First-principles data

1. Ga5Al2Sb7 in R3m, neutral Al(Sb) center (site 6 of 7), vs. pure elements, 42 atoms/cell: rev-vdW-DF2 (remark: doubtful: it includes the strain energy of another functional's geometry) formation energy 1.30 eV
2. Pd2Au3Sn2 in C2/m, (110) surface plane, film 9.8 angstroms in thickness: WC work function 4.58 eV
3. C14 NbCo2, Hf(Nb) center, 1/12 substitution: r²SCAN+rVV10 (remark: doubtful: it includes the strain energy of another functional's geometry) substitution energy -0.43 eV
4. K5H3F2 in C2/m, (100) surface, 11.1 Å film: PBEsol+D3 surface energy 0.56 J/m²